Calculated properties

Formula  Theory  Remark  Result
gas-phase reaction SbCl3(NH3) → SbCl3 + NH3  a collision-limit estimate on ωB97M-V//PBE0-D3(BJ)  not checked against measurements  upper-limit estimate of log10(k_∞ / s⁻¹) at T = 200 °C 12.0; upper-limit estimate of log10(k_∞ / s⁻¹) at T = 300 °C 12.8
gas-phase reaction BMe2(O2CH) → BMe2 + O2CH  a collision-limit estimate on ωB97M-V//PBE0-D3(BJ)  not checked against measurements  upper-limit estimate of log10(k_∞ / s⁻¹) at T = 200 °C -41.4; upper-limit estimate of log10(k_∞ / s⁻¹) at T = 300 °C -30.6; upper-limit estimate of log10(k_∞ / s⁻¹) at T = 400 °C -23.0
gas-phase reaction TiF4(NHMe2) → TiF4 + HNMe2  a collision-limit estimate on r²SCAN-D4//PBE0-D3(BJ)  not checked against measurements  upper-limit estimate of log10(k_∞ / s⁻¹) at T = 200 °C 7.9; upper-limit estimate of log10(k_∞ / s⁻¹) at T = 300 °C 9.7; upper-limit estimate of log10(k_∞ / s⁻¹) at T = 400 °C 10.9
gas-phase reaction Te(iPr)2 → Te(iPr) + iPr  a collision-limit estimate on CCSD(T)//PBE0-D3(BJ)  not checked against measurements  upper-limit estimate of log10(k_∞ / s⁻¹) at T = 200 °C -3.1; upper-limit estimate of log10(k_∞ / s⁻¹) at T = 300 °C 1.0; upper-limit estimate of log10(k_∞ / s⁻¹) at T = 400 °C 3.9